Simulation summary

Compound & System & Functional & Remark & Shift of the top interface's electron barrier from the stoichiometric interface's [eV] \\
\hline
zero-bias MIM junction of FE Hf0.5Zr0.5O2(111) (Pca2_1) with Ru(0001) on both sides & 6 cation planes thick, ordered alloy, hcp Ru strained to fit the film, abrupt single-domain model, polarization counted from cubic fluorite, with Mg in place of all the outermost cations and 1 O removed for each outermost cation at its top interface, polarized away from the top interface & RPBE on r2SCAN+rVV10 geometries & not checked against measurements & 1.02 \\
(001)-oriented polar orthorhombic Hf0.5Zr0.5O2 (space group Pca2_1) between short-circuited titanium-terminated TiN(111) electrodes & ordered-alloy film of 8 cation layers, rocksalt TiN strained to the film lattice, monodomain with sharp interfaces, P relative to cubic fluorite, 1/2 F added per outermost cation at the top interface, P directed toward the top electrode & PBEsol on r2SCAN+rVV10 geometries & not checked against measurements; sensitive to spin; the reference film became distorted at an interface & 0.36 \\
zero-bias MIM junction of FE HfO2(001) (Pca2_1) with W(110) on both sides & 8 cation planes thick, bcc W strained to fit the film, abrupt single-domain model, polarization counted from cubic fluorite, with 1/2 O added for each outermost cation at its top interface, polarized toward the top interface & LDA on r2SCAN+rVV10 geometries & not checked against measurements & -0.18 \\
zero-bias MIM junction of FE Hf0.5Zr0.5O2(001) (Pca2_1) with W(110) on both sides & 8 cation planes thick, ordered alloy, bcc W strained to fit the film, abrupt single-domain model, polarization counted from cubic fluorite, with Sr in place of all the outermost cations and 1 O removed for each outermost cation at its top interface, polarized toward the top interface & LDA on r2SCAN+rVV10 geometries & not checked against measurements; the film became distorted at an interface & 0.48 \\
a shorted capacitor of polar (Pca21) Hf0.5Zr0.5O2 (001) between Mo(110) electrodes & 8 cation planes thick, ordered alloy, bcc Mo strained to fit the film, abrupt single-domain model, polarization counted from cubic fluorite, with Mg in place of all the outermost cations and 1 O removed for each outermost cation at its top interface, polarized toward the top interface & r2SCAN+rVV10 & not checked against measurements; the film became distorted at an interface & 0.81 \\
(001)-oriented polar orthorhombic Hf0.5Zr0.5O2 (space group Pca2_1) between short-circuited tantalum-terminated TaN(111) electrodes & ordered-alloy film of 8 cation layers, rocksalt TaN strained to the film lattice, monodomain with sharp interfaces, P relative to cubic fluorite, 1/2 N added per outermost cation at the top interface, P directed toward the top electrode & r2SCAN+rVV10 & not checked against measurements; an electrode reconstructed; the film became distorted at an interface; an electrode reconstructed in the reference capacitor & -0.87 \\
short-circuited Rh/o-Hf0.5Zr0.5O2/Rh heterostructure (polar Pca2_1 phase, all layers (111)-oriented) & 6 cation planes thick, ordered alloy, fcc Rh strained to fit the film, abrupt single-domain model, polarization counted from cubic fluorite, with 1 O removed for each outermost cation at its top interface, polarized toward the top interface & r2SCAN+rVV10 & not checked against measurements & -0.81 \\
wurtzite Al0.67Sc0.33N(0001) film sandwiched between two W(110) electrodes under short-circuit boundary conditions & 8 cation planes thick, ordered alloy with zigzag chains of the rarer cation, bcc W strained to fit the film, abrupt single-domain model, with 1/3 N added for each outermost cation at its top interface, polarized toward the top interface & r2SCAN+rVV10 & not checked against measurements & 0.11 \\
zero-bias MIM junction of FE ZrO2(001) (Pca2_1) with Mo(110) on both sides & 8 cation planes thick, bcc Mo strained to fit the film, abrupt single-domain model, polarization counted from cubic fluorite, with 1/2 O removed and 1/2 F added for each outermost cation at its top interface, polarized away from the top interface & RPBE on r2SCAN+rVV10 geometries & not checked against measurements & -0.01 \\
short-circuited Pt/o-Hf0.5Zr0.5O2/Pt heterostructure (polar Pca2_1 phase, all layers (111)-oriented) & 6 cation planes thick, ordered alloy, fcc Pt strained to fit the film, abrupt single-domain model, polarization counted from cubic fluorite, with 1/2 O added and 1/2 H added for each outermost cation at its top interface, polarized toward the top interface & LDA on r2SCAN+rVV10 geometries & not checked against measurements; an electrode reconstructed; an electrode reconstructed in the reference capacitor & 0.34 \\